With GGA-PBEsol, we obtain for Zn3GeS2Se2 in Cmmm an energy of formation of -0.41 eV/atom. With GGA-PBEsol, we obtain for Cd3Zn2Te5 in R3m an energy of formation of -0.37 eV/atom. With r2SCAN meta-GGA, we obtain for monoclinic RuZr5N5 in C2/m an energy of formation of -1.36 eV/atom. Calculations on tetragonal BaNi3Si in P4/nmm with r2SCAN+rVV10 yield an energy of formation of -0.11 eV/atom. Calculations on hexagonal Sc3CoCd in P6_3/mmc with r2SCAN meta-GGA yield an energy of formation of -0.18 eV/atom. With DFT-LDA, we obtain for Co3In2B2 in Cmmm (remark: doubtful: it includes the strain energy of another functional's geometry) an energy of formation of -0.12 eV/atom. With r2SCAN meta-GGA, we obtain for rhombohedral Ni4In3Sn3Sb2 in R3m an energy of formation of -0.16 eV/atom. With PET-OMAD-S (machine-learned potential), we obtain for trigonal PbHg4S5 in P3m1 an energy of formation of -0.21 eV/atom.